First-principles data

rev-vdW-DF2 predicts that the reaction Al(CH3)3Cl* + MoO2Cl* → Al(CH3)2Cl* + MoO2(CH3)Cl* on Mo(111) (remark: this method puts whole depositions too far uphill) has an energy change of the surface reaction, each species adsorbed on its own of -1.17 eV.
rev-vdW-DF2 on r2SCAN+rVV10 geometries predicts that the reaction Si-O + NH3 → Si-NH2 + H-O of one molecule with one Si-O bond in a-Si$_2$N$_2$O (one bond selected for low E$_{TS}$, r = 1.63 Å, θ(Si–O–Si) = 122°, nearest neighbors of attacked Si: 3 O and 1 N, of leaving O: 2 Si) (remark: the same calculation in r2SCAN+rVV10 missed its lab check on reaction energies; a learned potential made the glass; the attacked bond doesn't fully break) has an energy of reaction from the separated gas molecule and glass, negative when energetically favored of 0.09 eV.
rev-vdW-DF2 predicts that the reaction Al(CH3CH(CH2)CH3)2* + RhCl(PF3)2* → Al(CH3CH(CH2)CH3)2Cl* + Rh(PF3)2* on Al/Rh-terminated RhAl(110) (remark: this method puts whole depositions too far uphill; an adsorbate has partly split) has an energy change of the surface reaction, each species adsorbed on its own of -0.82 eV.
HSE06-D3(BJ)//r2SCAN+rVV10 gives the reaction O-H* + Hf(MeCp)2Me2 → O-Hf(MeCp)2Me* + CH4 (Hf(MeCp)2Me2 = dimethylbis(methylcyclopentadienyl)hafnium) at a full inhibitor layer of aniline (bound by aniline + OH* → C6H6N* + H2O; 4.2 per nm²), less one molecule per cell, on amorphous HfO$_2$ with 6.7 OH/nm² (in-plane cell area 1.19 nm²) (remark: not checked against measurements; a surface atom is drawn up, over an unknown barrier; one patch of a glass that a learned potential made) a reaction energy before product desorption, relative to the separated reactants of -0.19 eV and a ΔE$_r$ for non-interacting reactants going to non-interacting products of -0.35 eV.
rev-vdW-DF2 gives scission of surface-bound CH$_2$C(CH$_2$)N into surface-bound CH$_2$CN and CH$_2$ on Cu(111) (remark: not checked against measurements) an energy change of the surface reaction, each species adsorbed on its own of 0.85 eV.
rev-vdW-DF2//r2SCAN+rVV10 predicts that the etch step (*N)3Si(NH2) + HF(g) + HF(g) → (*N)2SiF(NH2) + *NH + HF(g) (HF breaking the Si-N back bond, with a second HF as the proton's relay) on amorphous Si3N4 with 4.3 NH2 and 4.3 NH per nm² (at the Si that starts bonded to N at 1.72, N at 1.75, N at 1.77 and N at 1.77 Å, whose 1.77 Å bond breaks, 1.16 nm² cell) (remark: not checked against measurements; its edge-sharing tetrahedra may be unusually reactive; one patch of a glass that a learned potential made; one site of one small amorphous model; the surface is metastable, as it has a lower form) has a ΣE(isolated products) − ΣE(isolated reactants) of -1.04 eV.
optB88-vdW//rev-vdW-DF2 predicts that the bond scission of adsorbed CH$_3$CHCO that gives CH$_2$CHCO* and H* on cobalt (0001) (remark: not checked against measurements) has an energy change of the surface reaction, each species adsorbed on its own of -0.23 eV.
r2SCAN+rVV10 gives the reaction Mo(NtBu)2(NMe2)2 → Mo(NtBu)2(NMe2)* + NMe2* (Mo(NtBu)2(NMe2)2 = bis(tert-butylimido)bis(dimethylamido)molybdenum) at a full inhibitor layer of ethanol (bound by EtOH → C2H5O* + ½ H2; 6.7 per nm²), less one molecule per cell, on clean (110) facet of W (in-plane cell area 1.48 nm²) (remark: not checked against measurements; a product has no bond to the surface, and might desorb; the reference layer relaxed to a lower form) a reaction energy before product desorption, relative to the separated reactants of 0.61 eV.
RPBE//rev-vdW-DF2 gives bond cleavage in SiHOCH$_3$* to yield CH$_3$O* and SiH* on the Si-terminated HfSi(210) slab (bulk cell with b < c < a) (remark: not checked against measurements) an energy change of the surface reaction, each species adsorbed on its own of -0.05 eV.
RPBE//rev-vdW-DF2 predicts that the surface reaction SiHF$_2$* → SiHF* + F* on the Ni-terminated δ-Ni$_2$Si(100) surface (axes b < a < c) (remark: not checked against measurements) has an energy change of the surface reaction, each species adsorbed on its own of 0.80 eV.
optB88-vdW//r2SCAN+rVV10 gives the reaction HfCl4 → HfCl3* + Cl* on amorphous MoO$_3$ with 4.1 OH/nm² (model of the native oxide on Mo) (in-plane cell area 1.46 nm²) (remark: not checked against measurements; one patch of a glass that a learned potential made) a reaction energy before product desorption, relative to the separated reactants of -1.08 eV.
optB88-vdW//r2SCAN+rVV10 gives the reaction [C2H5O]* + MoF6 → F* + [C2H5O]MoF5 at a full inhibitor layer of ethanol (bound by EtOH → C2H5O* + ½ H2; 6.7 per nm²) on bare TiN(100) (1.78 nm² cell) (remark: not checked against measurements; other bonds change too) a reaction energy before product desorption, relative to the separated reactants of -1.09 eV and a ΔE$_r$ for non-interacting reactants going to non-interacting products of -0.10 eV.
r2SCAN+rVV10//rev-vdW-DF2 predicts that the reaction W(CH3C(CH2)(CH3)N)* → W* + CH3C(CH2)(CH3)N* on Si-terminated tetragonal WSi2(112) (remark: this method puts whole depositions too far uphill) has an energy change of the surface reaction, each species adsorbed on its own of 0.48 eV.
rev-vdW-DF2 predicts that B–N bond scission of BN* to B* + N* over the Al/Co termination of CoAl(110) (remark: not checked against measurements) has an energy change of the surface reaction, each species adsorbed on its own of 0.14 eV.
rev-vdW-DF2 predicts that the reaction ZrBr3* → ZrBr2* + Br* on Si-terminated ZrSi2(021) (axes c < a < b) (remark: this method puts whole depositions too far uphill) has an energy change of the surface reaction, each species adsorbed on its own of -0.07 eV.
r2SCAN on r2SCAN+rVV10 geometries gives the reaction P-O + NH3 → P-NH2 + H-O of one molecule with one P-O bond in amorphous phosphosilicate with a 1:8 phosphorus-to-silicon atom ratio (represented by Si$_{32}$P$_4$O$_{74}$) (one scissile bond of 1.58 Å selected for a low-lying transition state, with 4 O around the target P and 2 P around the leaving O, whose other bond is at 132° to it) (remark: the same calculation in r2SCAN+rVV10 missed its lab check on reaction energies; the glass is a bond-switching model) an energy of reaction from the separated gas molecule and glass, negative when energetically favored of 0.07 eV.
rev-vdW-DF2 predicts that the reaction H2* → 2 H* on Ir(211) (remark: not checked against measurements) has an energy change of the surface reaction, each species adsorbed on its own of -1.48 eV.
optB88-vdW//rev-vdW-DF2 gives the bond scission of adsorbed CH$_2$CCC that gives CHCCC* and H* on ruthenium (0001) (remark: not checked against measurements) an energy change of the surface reaction, each species adsorbed on its own of -0.02 eV.
rev-vdW-DF2 on r2SCAN+rVV10 geometries predicts that the reaction Si-O + NH3 → Si-NH2 + H-O of one molecule with one Si-O bond in a-Al$_2$SiO$_5$ (one site chosen for a low-lying TS, bond length 1.57 Å, attacked Si neighbors: 4 O, leaving O neighbors: 1 Si + 1 Al, Si–O–Al angle: 147°) (remark: the same calculation in r2SCAN+rVV10 missed its lab check on reaction energies; a learned potential made the glass; other bonds change too; the search is unsure in glasses with a metal; the attacked bond doesn't fully break) has an energy of reaction from the separated gas molecule and glass, negative when energetically favored of 0.08 eV.
rev-vdW-DF2 on r2SCAN+rVV10 geometries predicts that the reaction Al-O + HF → Al-F + H-O of one molecule with one Al-O bond in a-Zr$_2$Al$_2$O$_7$ (one 1.76 Å bond screened for low product energy, nearest neighbours 4 O for the attacked Al and 3 Al for the leaving O, whose remaining bonds lie 116° and 141° from this one) (remark: the same calculation in r2SCAN+rVV10 missed its lab check on reaction energies; a learned potential made the glass; other bonds change too; the search is unsure in glasses with a metal; the molecule splits at another bond first; the attacked bond doesn't fully break) has an energy of reaction from the separated gas molecule and glass, negative when energetically favored of -1.05 eV.
RPBE//rev-vdW-DF2 gives ring opening of adsorbed cyclo[CCCHCHCH] to adsorbed CCHCHCHC on Al-terminated Al$_3$Ta(110) (remark: not checked against measurements) an energy change of the surface reaction, each species adsorbed on its own of 0.31 eV.
rev-vdW-DF2//r2SCAN+rVV10 predicts that the etch step (*C)3SiH + F2(g) → (*C)2SiHF + *CF (F2 breaking the Si-C back bond) on H-covered 4H-SiC(0001) with one adatom bound to each topmost Si (A$_{cell}$ = 0.98 nm²) (remark: not checked against measurements; a ligand bridges two atoms, which the equation doesn't show; on the hexagonally stacked one of this polytype's two terraces) has a reaction energy from separated reactants to product of -1.88 eV.
HSE06-D3(BJ)//r2SCAN+rVV10 with a CCSD(T) cluster correction gives the reaction Si-H* + SnCl4 → Si-Cl* + SnHCl3 on Si(100)-2×1:H, with a single H on every dimer atom (in-plane cell area 1.18 nm²) (remark: not checked against measurements) a reaction energy before product desorption, relative to the separated reactants of -0.60 eV, a ΔE$_r$ for non-interacting reactants going to non-interacting products of -0.21 eV and a desorption energy of the gaseous by-product of 0.39 eV.
RPBE//rev-vdW-DF2 predicts that the reaction RhO(hfac)* → Rh(hfac)* + O* on Rh(211) (hfac: hexafluoroacetylacetonate) (remark: this method puts whole depositions too far uphill) has an energy change of the surface reaction, each species adsorbed on its own of -0.36 eV.